{"compound": "NaSbF6", "space_group": "No. 225", "method": "r2SCAN meta-GGA", "calculated smallest direct gap [eV]": 6.26}
{"compound": "NaSbSe2", "space_group": "R-3m", "expt.": "NaSbSe2 (Fm-3m): band gap = 1.3 eV (298 K, approximate)", "method": "r2SCAN+rVV10", "calculated bandgap energy [eV]": 0.91}